DFT results

At the transition-state theory on HSE06-D3(BJ)//r2SCAN+rVV10 level, the reaction N-H* + N-Ti(NMe2)3* → (N)2Ti(NMe2)2* + HNMe2 (later ligand exchange; following N-H* + Ti(NMe2)4 → N-Ti(NMe2)3* + HNMe2; the grafted Ti is bonded to one NH of the surface) on β-Si3N4(0001) with respective NH2 and NH surface densities of 6.0 and 6.0 nm⁻² (periodic cell with a 1.50 nm² cross section) (remark: r2SCAN+rVV10 missed its lab check on barriers; may be largely strain) shows a log10 of the rate constant of crossing the barrier in s⁻¹ (100 °C) of -2.5, a log10 of the rate constant of crossing the barrier in s⁻¹ (200 °C) of 0.7, a log10 of the rate constant of crossing the barrier in s⁻¹ (300 °C) of 2.8 and a log10 of the rate constant of crossing the barrier in s⁻¹ (400 °C) of 4.3.

At the r2SCAN+rVV10 level, Hf(OtBu)4 adsorbed on Si0.5Ge0.5(100)-(2×1), with one H on each dimer atom (coverage 0.41 per nm², intact) (remark: not checked against measurements; one random arrangement of the alloy) shows an adsorption energy (negative if bound) of -0.72 eV.

According to DFT-r2SCAN, an O atom (bonded to 3 Ga and 1 Zn; 2.96 Å from the defect) at an O vacancy with one H 2.0 Å away (charge -1; as H on metal; the missing O was bonded to 2 Ga and 2 Zn; the metals nearest to the vacant site are Ga at 1.5 Å, Zn at 1.6 Å, Ga at 2.0 Å, Zn at 2.7 Å and Zn at 2.8 Å) in non-crystalline Ga-Zn oxide of metal composition Ga:Zn = 2:1 (remark: not checked against measurements; a learned potential made the glass; metals trap two of the electrons; without the cell's charged background, about 0.2 eV higher per unit of positive charge; with the core hole its sign may differ) has an initial-state O 1s binding-energy shift (relative to its element's mean in the defect-free film) of 0.01 eV and an initial-state O 1s binding-energy shift (relative to the same atom without the defect) of -0.21 eV.

According to PBEsol ΔSCF on r2SCAN+rVV10 geometries, an N atom (in H3N2; bonded to 2 H and N, and to Ti of the surface) of the adsorbed product of the step N2H4 → NHNH2* + H* (N2H4 dissociates at a bond to H) on clean rutile-TiO2(110) slab (surface coverage 0.87 nm⁻²) (remark: not checked against measurements; the product may have lower forms) has a core-level N 1s binding-energy shift (relative to N bonded to 2 H and N in gaseous N2H4) of 0.37 eV.

According to DD-RSH-CAM, a substitutional vanadium impurity at the Ce site in ceria (CeO2) in #225 (remark: this method missed its lab check) has a highest stable charge of 2 e and a lowest stable charge of -1 e.

At the rev-vdW-DF2 level, Ni(NO) adsorbed on the Al-terminated Ni2Al3(10-11) surface (remark: a ligand is bound by another atom than usual; some starts fell apart, so it may be short-lived) shows a shortest bond from adsorbate Ni to surface Al of 2.33 Å, a shortest bond from adsorbate Ni to surface Ni of 2.71 Å, a shortest bond from adsorbate N to surface Al of 1.88 Å, a shortest bond from adsorbate O to surface Al of 1.85 Å, a Ni-O bond length within the adsorbate of 2.00 Å and a N-O bond length within the adsorbate of 1.56 Å.

According to DFT-HSE06, a defect pair of a substitutional Ca impurity at the Zr site and a substitutional N impurity at the O site in monoclinic ZrO2 (charge +2, spin 1/2, on the O site with 3 Zr at a mean 2.09 Å, about C1 symmetry, nucleus: Zr with 7 O at 2.04 to 2.32 Å, 3.12 Å from the atom with the most spin) (remark: the isotropic part is numerically unsure by about 3 MHz; the isotropic part lacks core polarization) has an isotropic ⁹¹Zr hyperfine coupling a of -14.5 MHz.

According to DFT-r2SCAN, interstitial H diffusion in tetragonal WSi2 in #139 (highest-energy TS for 3D migration, H neighbors: 2 Si) has a vibrational energy ħω of H in the fixed host (lower of two modes across the path) of 73 meV and a vibrational energy ħω of H in the fixed host (higher of two modes across the path) of 283 meV.

According to PBE0-D3(BJ) on r2SCAN+rVV10 geometries, the reaction Sn-O + NH3 → Sn-NH2 + H-O of one molecule with one Sn-O bond in amorphous ZnSnO3 (at one 2.03 Å bond picked as typical, with the attacked Sn bonded to 6 O, and the leaving O to 1 Zn and 2 Sn at angles of 106° and 128° to the bond) (remark: barely checked against measurements; a learned potential made the glass; other bonds change too; probably about 0.2 eV too low, to judge by coupled cluster on molecules; the search is unsure in glasses with a metal; includes the molecule's move from another atom, where it may react more easily; a higher saddle may lie on the way) has an activation barrier (from the molecule's lowest state beside the bond) of 1.32 eV.

At the HSE06 on r2SCAN geometries level, an O atom (bonded to 1 Ga and 3 Zn at 1.84 to 2.09 Å) in amorphous Ga-Zn oxide (Ga:Zn = 1:2) (defect-free, quenched sample 7) (remark: such values missed their lab check; a learned potential made the glass) shows a quadrupole coupling C_Q of ¹⁷O of 3.53 MHz.

According to r2SCAN on r2SCAN+rVV10 geometries, a Cl atom (bonded to Nb; Cl-Nb 2.32 Å; one of 4 alike) of intact adsorbed NbCl5 on SiO2(101) (α-cristobalite, OSiMe3: 2.4 nm⁻², OH: 2.4 nm⁻²) (surface coverage 0.61 nm⁻²) (remark: one of several forms of this termination) has a Bader charge of Cl (ground state) of -0.48 e, a Bader charge of Cl (with the core hole, counting its charge) of 0.08 e, an adsorbate's gain of Bader electrons with the core hole (which overstates the charge transfer) of 0.13 and a range of the initial-state Cl 2p3/2 shifts over the like atoms (highest less lowest) of 0.22 eV.

According to DD-PBE0 on HSE06 geometries, Ag on Ge's site in rutile GeO2 in P42/mnm (charge -1, spin 1, about D2h symmetry) has a net spin on all the Ag atoms of 0.95 electrons, a net spin on all the Ge atoms of 0.01 electrons and a net spin on all the O atoms of 1.04 electrons.

At the DFT-r2SCAN level, hexagonal Hf in #194 ((0001)[2-1-10] shear loading, all other σij = 0) shows a distance between the Hf-Hf neighbours that the load stretches most (at 0% shear strain) of 3.121 Å, a distance between the Hf-Hf neighbours that the load stretches most (at 1.4% shear strain) of 3.140 Å, a distance between the Hf-Hf neighbours that the load stretches most (at 3.5% shear strain) of 3.169 Å, a distance between the Hf-Hf neighbours that the load stretches most (at 7% shear strain) of 3.222 Å, a distance between the Hf-Hf neighbours that the load stretches most (at 10.5% shear strain) of 3.279 Å and a distance between the Hf-Hf neighbours that the load stretches most (at 14% shear strain) of 3.342 Å.

At the DFT-r2SCAN level, an N atom (bonded to 6 Ti at 2.11 to 2.13 Å; 4.2 Å into the electrode from the electrode's outer plane) in a stack of amorphous Ta2O5 between TiN(001) electrodes (remark: one small model of the interface) shows a Bader charge of N (ground state) of -1.83 e.

According to DFT-r2SCAN, an In atom (bonded to 6 O; 3.08 Å from the defect) at an O vacancy (charge +2; the missing O was bonded to 2 In and 1 Zn; nearest metals Zn at 1.9 Å, In at 1.9 Å, In at 2.3 Å, In at 3.1 Å and In at 3.2 Å) in amorphous multicomponent oxide with In, Ga and Zn cations in a mole ratio of 4:1:1 (remark: such values missed their lab check, which had only other elements; a learned potential made the glass) has a quadrupole coupling C_Q of ¹¹⁵In of 249 MHz and a field-gradient asymmetry η of 0.27.

According to DFT-r2SCAN, aluminum interstitial in amorphous GeSe2 (averaged over the lowest-energy site in each cell) (remark: not checked against measurements; a learned potential made the glass; the guest binds to a flaw of the glass in some cells; a charge between them is left out, as it didn't stay on the guest; inside a band) has a transition level above valence band (+3/+1) of -0.47 eV.

At the r2SCAN with spin–orbit coupling level, orthorhombic Nb3B4 in #71 (remark: not checked against measurements) shows a Fermi surface area summed over both spins of 28.9 Å⁻², a mean Fermi velocity of 7.25 ×10⁵ m/s and a density of states at the Fermi level of 0.277 states/(eV atom).

At the DFT-r2SCAN level, vacancy-mediated Os diffusion in cubic NiAl in #221 (substitutional on the Ni site, paired with V_Ni) (remark: not checked against measurements; activation energies built on it missed their lab check) shows a migration barrier (in all three dimensions) of 3.97 eV and a top of the highest hop in which the guest moves (above the lowest guest-vacancy pair) of 3.97 eV.

According to DFT-r2SCAN, vacancy-mediated Si diffusion in hexagonal ZrB2 in #191 (substitutional on the Zr site, paired with V_Zr) (remark: not checked against measurements; activation energies built on it missed their lab check) has a migration barrier (within the (001) plane) of 4.52 eV, a upper bound on the migration barrier (in all three dimensions) of 8.35 eV and a top of the highest hop in which the guest moves (above the lowest guest-vacancy pair) of 4.52 eV.

At the DFT (LDA) level, wurtzite Al0.67Sc0.33N with Zn on 4.17% of the cation sites and Hf on 4.17% of the cation sites (stress-free, one quasi-random Al28Sc16Hf2Zn2N48 cell, lowest unconstrained path found for polarization reversal in 48 formula units) (remark: not checked against measurements) shows a switching barrier of 15.2 meV per formula unit.

At the DFT-r2SCAN level, a defect pair of a substitutional Mg impurity at the Hf site and an O monovacancy in HfZrO4 in #7 (O position, neighbour shell 2 Hf + 1 Zr averaging 2.11 Å, spin moment 1 μB at q = +1, 0 μB at q = 0) (remark: one charge is never the lowest (negative U); the host also self-traps holes; such energies were too low in their lab check) shows a vertical photoionization energy (hole release from charge +1) of 1.22 eV.

At the HSE06 on r2SCAN geometries level, an In atom (bonded to 6 O; 3.86 Å from the defect) at interstitial H (charge -1; as a hydroxyl; nearest metals In at 2.4 Å, In at 2.5 Å, In at 2.6 Å, Zn at 2.6 Å and In at 2.9 Å) in amorphous In-Zn oxide (In:Zn = 2:1) (remark: such values missed their lab check, which had only other elements; a learned potential made the glass; the structure isn't a minimum in HSE06; it may ionize in a larger cell; metals trap two of the electrons, and in HSE06 such forms are almost never as stable as charge +1; includes a lasting rearrangement of the glass) shows a quadrupole coupling C_Q of ¹¹⁵In of -293 MHz.

According to PBEsol on HSE06 geometries, a regular Si-Si bond with added 2 H (charge +2; 0.6 Å into the Si from the interface; nearest its centre are H at 0.7 Å, Si at 1.3 Å and O at 2.2 Å) in a stack of Si4O5N2 layer on the (001) surface of silicon (remark: atoms' shifts narrowly missed their lab check; one small model of the interface) has an initial-state Si 2p binding-energy shift caused by the defect (one atom 3.3 Å from the defect's centre) of 0.75 eV, an initial-state Si 2p binding-energy shift caused by the defect (one atom 3.4 Å from the defect's centre, the 4th highest in value of 4 sorts there) of 0.66 eV, an initial-state Si 2p binding-energy shift caused by the defect (one atom 3.4 Å from the defect's centre, the 3rd highest in value of 4 sorts there) of 0.83 eV, an initial-state Si 2p binding-energy shift caused by the defect (one atom 3.4 Å from the defect's centre, the 2nd highest in value of 4 sorts there) of 1.13 eV, an initial-state Si 2p binding-energy shift caused by the defect (one atom 3.4 Å from the defect's centre, the highest in value of 4 sorts there) of 1.21 eV and an initial-state N 1s binding-energy shift caused by the defect (one atom 3.4 Å from the defect's centre) of 2.52 eV.

At the r2SCAN+rVV10 level, the reaction H2(g) → H* + H* (dissociative adsorption; H goes to the N rest atom and H to the In adatom) at an adatom and the nearest rest atom (bare In and bare N) on In-adatom-stabilized clean InN(000-1)-(2×2) surface (1.30 nm² slab cell) shows a H-N distance at the transition state (a bond that the reaction forms) of 1.54 Å, a H-In distance at the transition state (a bond that the reaction forms) of 2.37 Å, a H-H distance at the transition state (a bond that the reaction breaks) of 0.90 Å and a lower bound on the transition state's imaginary frequency of 677 cm-1.

According to harmonic transition-state theory on rev-vdW-DF2, the reaction Ru(C6H6)(chd)* → Ru(chd)* + C6H6* on Al/Ru-terminated RuAl(110) (chd: 1,3-cyclohexadiene) (remark: this method missed its lab check on barriers; the path may rise further; only an estimate, as no saddle converged) has a log10 of the forward rate constant in s⁻¹ (200 °C) of -1.7, a log10 of the forward rate constant in s⁻¹ (300 °C) of 0.6, a log10 of the forward rate constant in s⁻¹ (400 °C) of 2.3, a log10 of the backward rate constant in s⁻¹ (300 °C, per site at unit coverages) of -17.8 and a log10 of the reaction probability per collision from the gas (300 °C) of -7.2.

According to DFT-HSE06, Au on Ga's site in zinc-blende GaAs in F-43m (charge 0, spin 1, about C3v symmetry, nucleus: Ga with 4 As at 2.43 to 2.46 Å, 3.97 Å from the atom with the most spin, mean of 3 alike) (remark: the ground state is unsure; sensitive to the k-mesh; rough, as it's sensitive to the k-mesh; the isotropic part lacks core polarization) has an isotropic ⁶⁹Ga hyperfine coupling a of 11.2 MHz and an axial ⁶⁹Ga hyperfine coupling b (A∥ = a + 2b) of 2.38 MHz.

At the r2SCAN on HSE06 geometries level, Ga on Al's site next to Mg on Al's site in alpha-Al2O3 in R-3c (charge +2, spin 3/2, about C1 symmetry, nucleus: O with 4 Al at 1.87 to 2.02 Å, 4.47 Å from the atom with the most spin) (remark: in a test radical the isotropic part was over 25% off the all-electron value) shows an isotropic ¹⁷O hyperfine coupling a of -8.24 MHz and an axial ¹⁷O hyperfine coupling b (A∥ = a + 2b) of -8.34 MHz.

At the transition-state theory on r2SCAN+rVV10 level, the etch step CHF3(g) → CHF2 (on 1 Ni) + F (on 3 Ni) (CHF3 breaking its C-F bond) on Ni(111) at zero adsorbate coverage (lateral cell area of 0.83 nm²) (remark: not checked against measurements) shows a log10 of the rate of crossing the barrier in s⁻¹ (from the gas at 1 Torr, per free site, 25 °C) of -17.9, a log10 of the rate of crossing the barrier in s⁻¹ (from the gas at 1 Torr, per free site, 250 °C) of -8.7, a log10 of the rate of crossing the barrier in s⁻¹ (from the gas at 1 Torr, per free site, 600 °C) of -3.5, a log10 of the rate constant of crossing the barrier in s⁻¹ (from the adsorbed state, 25 °C) of -11.4, a log10 of the rate constant of crossing the barrier in s⁻¹ (from the adsorbed state, 250 °C) of -0.9 and a log10 of the rate constant of crossing the barrier in s⁻¹ (from the adsorbed state, 600 °C) of 4.8.

According to r2SCAN + T-matrix and Boltzmann transport, a substitutional Co impurity at the Al site in AlSb (q = -1, S = 3/2, without phonon–carrier scattering, n_def = 1×10²⁰ cm⁻³) (remark: this method missed its lab check on dopants that give free carriers; the defect's scattering is probably a little low; leaves out scattering by the defect's spin or reorientation) has a mean phonon-defect scattering rate from the force-constant change alone (0.5 THz) of 0.018 ns⁻¹, a mean phonon-defect scattering rate from the force-constant change alone (1 THz) of 0.35 ns⁻¹, a mean phonon-defect scattering rate from the force-constant change alone (1.5 THz) of 3.3 ns⁻¹, a mean phonon-defect scattering rate from the force-constant change alone (2 THz) of 8.2 ns⁻¹ and a mean phonon-defect scattering rate from the force-constant change alone (3 THz) of 9.2 ns⁻¹.

According to HSE06 on r2SCAN geometries, an O atom (bonded to 3 Ga; 3.69 Å from the defect) at an O vacancy holding two H (charge 0; as two H on metals; the missing O was bonded to 3 Ga; nearest metals Ga at 1.6 Å, Ga at 2.0 Å, Ga at 2.1 Å, Ga at 3.0 Å and Ga at 3.6 Å) in amorphous-phase Ga2O3 (remark: such values missed their lab check; a learned potential made the glass) has a quadrupole coupling C_Q of ¹⁷O of 4.11 MHz.

According to LC-ωPBE-D3(BJ)/SMD//B3LYP-D4, aqueous Ge-Si scission with the HF/H3O⁺ pair as the etchant (GeH(SiH3)2-SiH3 cluster for SiGe) (3 additional explicit waters, 1 M preassociated etchant, dissociative mechanism) (remark: this method missed its lab check) has a Gibbs energy of the reactant complex relative to the separated reactants (25 °C) of 30.8 kJ/mol, a Gibbs energy of the first transition state relative to the separated reactants (Ge-Si breaks and 2 H transfers, 25 °C) of 192.1 kJ/mol, a Gibbs energy of the intermediate relative to the separated reactants (with the bond broken and nothing in its place, 25 °C) of 152.6 kJ/mol, a Gibbs energy of the second transition state relative to the separated reactants (Ge-F forms, 25 °C) of 163.6 kJ/mol and a Gibbs energy of the product complex relative to the separated reactants (25 °C) of 36.9 kJ/mol.

At the DFT-PBEsol level, perovskite-phase SrZrO3 with 1 yttrium and 1 tantalum co-substituted for zirconium in every 8 formula units (energetically most favorable arrangement found, stress-free cell (P-1)) (remark: not checked against measurements) shows a lowest zone-center optical phonon (40-atom cell, no LO-TO splitting) of 63 cm-1 and a highest zone-center optical phonon (40-atom cell, no LO-TO splitting) of 788 cm-1.